Computed values

CdK2Rb2P2 [R-3m], strontium at the rubidium position, on 1 of 8 sublattice sites; HSE06 hybrid DFT (remark: doubtful: the cells may be in different spin or electronic states, so their differences needn't come from the stated change); calculated largest eigenvalue gap in the neighborhood of the Fermi level: 0.822 eV
ZrAuZn2 [F-43m], (110) surface, 4.5 Å film; HSE06 hybrid DFT; mean density of states in a window of roughly ±0.2 eV centred on EF: 0.551 states/eV per atom
ZrS2Br2, 2D sheet; r2SCAN-L; conduction band minimum below the vacuum level: 4.5 eV
Ag3Pd2Pt [P-3m1]; DFT (PBEsol) (remark: doubtful); mean density of states in a window of roughly ±0.4 eV centred on EF: 0.636 states/eV per atom
Pd2Te3(11-20) slab [R-3m], 6.0 Å thick layer; DFT (PBEsol); surface energy σ: 0.7 J/m2
Sn2AlZr5 [C2/c], neutral aluminum vacancy, 32-atom simulation cell; HSE06 hybrid DFT; mean density of states in a window of roughly ±0.4 eV centred on EF: 0.782 states/eV per atom
GaNa3I4 [I4/mmm]; HISS; calculated largest eigenvalue gap in the neighborhood of the Fermi level: 2.934 eV; calculated highest occupied to lowest unoccupied eigenvalue gap: 2.934 eV
NbFr2SeBr5 [I4mm]; DFT (PBEsol); bulk modulus: 11 GPa
SnZn4GeSi2As8 [P1]; PET-OMat-S (machine-learned potential); GH: 31.91 GPa; Young's modulus E in the Hill approximation: 80.67 GPa; maximum zone-centre phonon frequency ω_max of the modelled cell: 376.7 1/cm; E_mix (ref. Zn2GeSiAs4 and Zn2SnSiAs4, both P1): 9.406 meV/atom; isotropic Poisson ratio (VRH): 0.264; polycrystalline P-wave velocity: 4.536 km s⁻¹
Zr2Pd4ZnAl [P-3m1]; mBEEF; mean density of states in a window of roughly ±0.4 eV centred on EF: 0.553 states/eV per atom
Ga4AuAgCu2O8 [C2/m]; r2SCAN meta-GGA; reciprocal of the direction-averaged inverse hole effective mass: 0.888 m_0; E_mix (ref. AgAu3Ga4O8 and Cu3AgGa4O8, both R-3m): 0.401 meV/atom
Li3PS4 (lithium tetrathiophosphate) [I-42m]; TASK (remark: doubtful); average electron effective mass: 1.83 m_0
CrP4 (chromium tetraphosphide) [C2/c]; DFT (PBEsol); formation energy from the elements: -0.4 eV/atom
Al2NiRu2(110) slab [I4mm], 6.2 Å thick layer; DFT (PBEsol); calculated band-gap energy: 0.0 eV
ScYAsBi [R3m]; HSE06 hybrid DFT; calculated band-gap energy: 0.0 eV
Ga6InAs7 [Cm], tellurium at the arsenic position (site 5 of 7), on 1 of 21 sublattice sites; HSE06 hybrid DFT; calculated largest eigenvalue gap in the neighborhood of the Fermi level: 0.689 eV; calculated highest occupied to lowest unoccupied eigenvalue gap: 0.000 eV
Ni3Sc2Si(10-10) slab [P63/mmc], 8.6 Å thick layer; r2SCAN meta-GGA; mean distance to the closest neighbouring atom: 2.484 Å; slab thickness d between the centres of the outermost atoms: 7.272 Å; shortest interatomic distance: 2.309 Å
Sn4SbAs2 [I-42m], cadmium at the antimony position, on 1 of 5 sublattice sites; SevenNet-l3i5 (machine-learned potential); substitutional energy: 0.3 eV
PtSnS2Se2, 2D sheet; DFT (PBEsol) (remark: doubtful); VBM depth below vacuum: 5.4 eV
TeSO4 [Cc]; MS0; calculated largest eigenvalue gap in the neighborhood of the Fermi level: 3.456 eV; calculated highest occupied to lowest unoccupied eigenvalue gap: 3.456 eV
MnNb2Si2 [P4/mbm]; HISS (remark: not the ground state); calculated band-gap energy: 0.0 eV
AlFe3Y2 [P63/mmc]; MACE-MPA-0 (machine-learned potential) (remark: without LO-TO splitting); highest-frequency Γ mode without LO–TO splitting: 273 1/cm
V3WSe8 [Cm]; r2SCAN+rVV10; mean density of states in a window of roughly ±0.4 eV centred on EF: 0.270 states/eV per atom; degree of spin polarisation around EF: -0.47 %; maximum spin magnetic moment on a single atom: 1.121 Bohr magnetons
Cd3Mg2S3Se2(100) slab [Imm2], 8.3 Å thick layer; HSE06 hybrid DFT; VBM depth below vacuum: 6.5 eV